When a sheet of VSnSe4 (-1% uniaxial strain along a shortest lattice vector) is calculated with PBE, the DOS within ~0.2 eV of EF is 0.466 states/eV per atom.
When bcc niobium is calculated with LDA, the DOS within ~0.2 eV of EF is 1.452 states/eV per atom and the mean carrier speed at the Fermi energy is 5.830 10⁵ m/s.
We ran PBE on MoHf4N5 (space group R-3m, #166) and found that its DOS within ~0.2 eV of EF is 0.412 states/eV per atom.
We ran r2SCAN on Zr3HfSi4 (space group Pmmm, #47) (at the lattice parameters of HfTi3Si4) and found that its DOS within ~0.2 eV of EF is 0.358 states/eV per atom.
When Si3Ge2Sn (space group P3m1, #156) (under uniaxial strain of -1% in the [1-100] direction) is calculated with PBE, the DOS within ~0.2 eV of EF is 0.079 states/eV per atom, the strain energy is 0.849 meV/atom and the σ (uniaxial, tension positive) is -0.995 GPa.
We ran PBEsol on Zr2HfN3 (space group P-3m1, #164) and found that its DOS within ~0.2 eV of EF is 0.301 states/eV per atom, its polycrystalline shear modulus in the Voigt-Reuss-Hill approximation is 165.8 GPa, its E_Hill is 414.3 GPa, its elastic stiffness constant C11 is 485.4 GPa, its elastic stiffness constant C12 is 151.5 GPa and its elastic stiffness constant C13 is 191.4 GPa.
We ran WC on Ti4O5 (space group I4/m, #87) (under an applied pressure of 12 GPa) and found that its DOS within ~0.2 eV of EF is 0.414 states/eV per atom.
We ran LDA on BiPb2PS6 (space group C2/m, #12) (remark: doubtful) and found that its DOS within ~0.2 eV of EF is 0.277 states/eV per atom.
We ran vdW-DF-C09 on InCuPt2 (space group P4/mmm, #123) and found that its DOS within ~0.2 eV of EF is 0.260 states/eV per atom and its mean carrier speed at the Fermi energy is 6.081 10⁵ m/s.
When AlPd (space group R-3m, #166) (at the lattice parameters of AuAl) is calculated with SCAN, the DOS within ~0.2 eV of EF is 0.353 states/eV per atom and the mean carrier speed at the Fermi energy is 8.590 10⁵ m/s.
When a nanosheet of VWS2Te2 (at the lattice parameters of WMoS2Te2) is calculated with PBE, the DOS within ~0.2 eV of EF is 0.585 states/eV per atom, the DOS spin polarization near EF is -28.45 % and the maximum atom-resolved spin moment is 0.331 Bohr magnetons.
When indium monosulfide (InS) (space group Fm-3m, #225) is calculated with r2SCAN+D3(BJ), the DOS within ~0.2 eV of EF is 0.461 states/eV per atom, the mean carrier speed at the Fermi energy is 8.090 10⁵ m/s and the ΔE relative to P-6m2 is 143.2 meV/atom.
We ran r2SCAN on AlCuCaSb2 (space group P3m1, #156) and found that its DOS within ~0.2 eV of EF is 0.065 states/eV per atom.
When 1T-tantalum disulfide is calculated with LDA, the DOS within ~0.2 eV of EF is 0.471 states/eV per atom and the mean carrier speed at the Fermi energy is 5.550 10⁵ m/s.
When GaMo2C MAX phase (ε_biax = +1.5% in the (0001) plane, all other strains zero) is calculated with WC, the DOS within ~0.2 eV of EF is 0.592 states/eV per atom.
When ZnNi2Mg (space group Fm-3m, #225) is calculated with LDA, the DOS within ~0.2 eV of EF is 0.553 states/eV per atom and the mean carrier speed at the Fermi energy is 4.702 10⁵ m/s.
When CeOTe (space group P3m1, #156) is calculated with PBE (remark: doubtful), the DOS within ~0.2 eV of EF is 0.727 states/eV per atom and the DOS spin polarization near EF is 29.97 %.
When TaTi2PdSi4 (space group Pmmm) (at 20 GPa) is calculated with PBEsol, the DOS within ~0.2 eV of EF is 0.597 states/eV per atom.
We ran TPSS on CoFe3B4 (space group Pm, #6) (under uniaxial strain of +3% in the [010] direction) and found that its DOS within ~0.2 eV of EF is 0.625 states/eV per atom, its DOS spin polarization near EF is -60.21 % and its maximum atom-resolved spin moment is 1.427 Bohr magnetons.
We ran PBE on MoV2TaSe6 (space group R3, #146) and found that its DOS within ~0.2 eV of EF is 0.609 states/eV per atom, its DOS spin polarization near EF is 62.47 % and its maximum atom-resolved spin moment is 1.573 Bohr magnetons.
We ran vdW-DF-cx on CdAg2 (space group I4/mmm, #139) and found that its DOS within ~0.2 eV of EF is 0.283 states/eV per atom.
We ran PBEsol on CuCa2Ge (space group Amm2, #38) and found that its DOS within ~0.2 eV of EF is 0.569 states/eV per atom and its mean carrier speed at the Fermi energy is 3.713 10⁵ m/s.
When MoReS6 (space group P4/m) (at 8 GPa) is calculated with PBEsol, the DOS within ~0.2 eV of EF is 0.340 states/eV per atom.
When CuTa (space group R-3m, #166) is calculated with PBEsol, the DOS within ~0.2 eV of EF is 0.757 states/eV per atom and the mean carrier speed at the Fermi energy is 5.225 10⁵ m/s.
When ZrTi5 (space group P-6m2) is calculated with r2SCAN, the DOS within ~0.2 eV of EF is 0.880 states/eV per atom.
When CuAu2 (space group P-3m1, #164) (+0.75% isotropic strain within the (0001) plane) is calculated with AM05, the DOS within ~0.2 eV of EF is 0.284 states/eV per atom, the mean carrier speed at the Fermi energy is 11.33 10⁵ m/s, the strain energy is 1.257 meV/atom and the ⟨σ∥⟩ (tension positive) is 1.651 GPa.
We ran r2SCAN on MoHfC (space group P31m, #157) and found that its DOS within ~0.2 eV of EF is 0.522 states/eV per atom.
When cubic hafnium dihydride is calculated with PBE (remark: doubtful: the average over energy may be far from the value at the Fermi level itself, and can even change the other way), the DOS within ~0.2 eV of EF is 0.414 states/eV per atom.
We ran r2SCAN+rVV10 on CrWN2 (space group P-6m2) (-1% biaxial strain in the (0001) plane) and found that its DOS within ~0.2 eV of EF is 0.650 states/eV per atom, its mean carrier speed at the Fermi energy is 2.299 10⁵ m/s, its DOS spin polarization near EF is 82.42 % and its maximum atom-resolved spin moment is 1.637 Bohr magnetons.
When MoWN2 (space group Pmm2, #25) (ε_biax = +1% in the (010) plane, all other strains zero) is calculated with PBE+SOC, the DOS within ~0.2 eV of EF is 0.526 states/eV per atom and the mean carrier speed at the Fermi energy is 5.304 10⁵ m/s.
We ran AM05 on Mn2NiCo (space group C2/m) (at 7.5 GPa) and found that its DOS within ~0.2 eV of EF is 1.562 states/eV per atom and its mean carrier speed at the Fermi energy is 2.552 10⁵ m/s.
We ran PBEsol on Co3GdB2 (space group P6/mmm, #191) (+3% strain along [0001], no Poisson relaxation) and found that its DOS within ~0.2 eV of EF is 0.620 states/eV per atom, its DOS spin polarization near EF is 2.69 %, its maximum atom-resolved spin moment is 6.795 Bohr magnetons and its σ (uniaxial, tension positive) is 8.989 GPa.